Simulation summary

Calculations on ZnNiTiO9P2 (Pnma) with r²SCAN+U yield a mean Bader basin volume (Zn) of 11.5 Å³, a mean Bader basin volume (Ni) of 8.7 Å³, a mean Bader basin volume (Ti) of 7.0 Å³, a mean Bader basin volume (P) of 2.8 Å³ and a mean Bader basin volume (O) of 14.5 Å³.

With r²SCAN, we obtain for hexagonal V5Si3 an electrons per atom (filled shells, V 3d) of 4.0, a band centre from the Fermi level (filled shells, V 3d) of -1.96 eV, an electrons per atom (filled shells, Si 3p) of 3.1 and a band centre from the Fermi level (filled shells, Si 3p) of -3.79 eV.

With r²SCAN, we obtain for ScRu2Ga (P4/mmm) a magnetic moment of 0.1 μB per atom.

With r²SCAN, we obtain for Hf3Sc2YN6 (C2/m) (remark: metallic, and in good metals electrons carry most of the heat) a bulk over shear modulus of 1.34, a longitudinal sound speed of 7.12 km/s, a transverse sound speed of 4.36 km/s, a mean sound speed of 4.81 km/s, a Debye temperature of 626 K and a minimum lattice thermal conductivity of 1.7 W/(m K).